First-principles data

orthorhombic bismuth metasilicate [Cmc2$_{1}$], Sb atom occupying a Bi lattice site, 1 in 8 by HSE06 -> lattice constant a 15.37 Å, lattice constant b 5.483 Å, lattice constant c 5.351 Å, mean distance from the doped site to its 6 nearest neighbours 2.365 Å, change in volume per atom 0.059 %